DFT results

YSbO4 (space group I41/amd) by r²SCAN+D3(BJ)-ATM -> minimum optical phonon frequency ω_min at the Γ point (imaginary modes negative) 56.74 cm^-1, average ε∞ 3.656, isotropically averaged refractive index n(λ → ∞) 1.912, birefringence n∥ − n⊥ relative to the optic axis 0.145
In2Ga3P2As3 (space group Imm2), -2% biaxial strain in the (001) plane by r2SCAN -> minimum optical phonon frequency ω_min at the Γ point (imaginary modes negative) 50.04 cm^-1
La2Ru3Mn (space group R-3m) by PBEsol -> minimum optical phonon frequency ω_min at the Γ point (imaginary modes negative) 66.87 cm^-1
CaMgZn2In (space group I-4m2) by HSE06 -> minimum optical phonon frequency ω_min at the Γ point (imaginary modes negative) 90.76 cm^-1
monoclinic AlO4W (space group C2/m, #12), -0.5% biaxial strain in the (010) plane by PBEsol -> minimum optical phonon frequency ω_min at the Γ point (imaginary modes negative) 150.7 cm^-1
tetragonal AlGe2LaPt (space group I4mm, #107), on the lattice of LaPtGe2Si by HSE06 -> minimum optical phonon frequency ω_min at the Γ point (imaginary modes negative) 81.35 cm^-1
rhombohedral Ga5N3P2 (space group R-3m, #166) by PBEsol -> minimum optical phonon frequency ω_min at the Γ point (imaginary modes negative) 57.85 cm^-1
chalcopyrite CuGaSe2 by PET-OMat-S (machine-learned potential) -> minimum optical phonon frequency ω_min at the Γ point (imaginary modes negative) 59.34 cm^-1
CrMo2Os6Si3 (space group Immm), on the lattice of CrMo2Fe6Si3 by SevenNet-0 (machine-learned potential) (remark: doubtful: it relaxed to a cell whose proportions differ from the given one's by over 8%) -> minimum optical phonon frequency ω_min at the Γ point (imaginary modes negative) 76.69 cm^-1
cubic InPd (space group Pm-3m, #221), +1.5% uniaxial strain along [111] by PBEsol -> minimum optical phonon frequency ω_min at the Γ point (imaginary modes negative) 131.5 cm^-1
Sc2Ru2Al (space group Immm), +1.6% biaxial strain in the (001) plane by PET-OMat-S (machine-learned potential) -> minimum optical phonon frequency ω_min at the Γ point (imaginary modes negative) 119.5 cm^-1
cubic Li3Tl (space group Fm-3m, #225) by HISS -> minimum optical phonon frequency ω_min at the Γ point (imaginary modes negative) 184.1 cm^-1
HfPdZn2 (space group P4/mmm) by HSE06 -> minimum optical phonon frequency ω_min at the Γ point (imaginary modes negative) 77.63 cm^-1
chalcopyrite AgGaTe2, -3% biaxial strain in the (110) plane by PBEsol -> minimum optical phonon frequency ω_min at the Γ point (imaginary modes negative) 23.98 cm^-1
trigonal GaH6PbTl (space group P3m1, #156) by PET-MAD-S 1.6 (machine-learned potential) -> minimum optical phonon frequency ω_min at the Γ point (imaginary modes negative) 45.75 cm^-1
trigonal Al3Ga5N7P (space group P3m1, #156) by MACE-MPA-0 (machine-learned potential) -> minimum optical phonon frequency ω_min at the Γ point (imaginary modes negative) 50.65 cm^-1